Compound, System, Functional, Remark, Result
monoclinic hafnium oxide, "calcium on the hafnium site next to carbon on the oxygen site, charge -1, spin 1/2, on the O site with 3 Hf at a mean 2.08 Å, about C1 symmetry, nucleus: Hf with 7 O at 2.04 to 2.23 Å, 3.11 Å from the atom with the most spin", r2SCAN on HSE06 geometries, the isotropic part lacks core polarization, isotropic hyperfine coupling constant of ¹⁷⁷Hf 25.1 MHz; ¹⁷⁷Hf anisotropic hyperfine parameter b (A∥ = a + 2b) 1.62 MHz
α-cristobalite SiO2(101) surface with 4.9 single silanol groups per nm², "Ga atom (bonded to 3 I, and to O of the surface) of intact adsorbed GaI3, at a coverage of 0.61/nm²", PBEsol ΔSCF on r2SCAN+rVV10 geometries, not checked against measurements, Ga 2p3/2 BE shift from Ga with 3 bonded I neighbors in GaI3 vapor -1.00 eV